Simulation summary

Mo(C6H6)2(NH3) adsorbed on the Mo/N-terminated (001) surface of β-Mo2N; rev-vdW-DF2; nearest-neighbour Mo_ads–N_surf distance: 1.96 Å; minimum Mo-Mo bond length between adsorbate and surface: 2.61 Å; nearest-neighbour C_ads–Mo_surf distance: 2.21 Å; nearest-neighbour H_ads–Mo_surf distance: 2.05 Å; maximum Mo-C bond length within the adsorbate: 2.49 Å; length of the Mo–H bond in the adsorbed state: 2.04 Å